DFT results

Crystal; Symmetry; Theory; Remark; Energy of mixing from Y6WO12 and Lu6WO12 in the R-3 structure [meV/atom]
Y3Lu3WO12 (yttrium lutetium tungsten oxide); R3; DFT-HSE06; doubtful: it includes the strain energy of another functional's geometry; 1.036